Computed values

formula  system  functional  remark  height-matched single-line IR intensity gained per simulation cell [km/mol]
otherwise H-terminated Si(110)  gain peak (mostly the antisymmetric C-H stretch of CH3 bonded to Si) in the infrared difference spectrum (after less before, reacting groups only, field normal to the surface, 20 cm-1 line width) of the step SiH3CH3(g) → SiH2CH3* + H* (at two bonded surface atoms (bare Si and bare Si)), in-plane cell area of 1.3 nm²  r2SCAN+rVV10  not checked against measurements; this method's intensities are noisy on Si and Ge, and weak ones by twofold or more; the product may have lower forms  2.8